Formula; Symmetry; Method; Remark; Mixing enthalpy with respect to P3m1 AlBN2 and P3m1 ScBN2 [meV per atom]
ScAl2B3N6; P31m; HSEsol; doubtful: it includes the strain energy of another functional's geometry; 8.647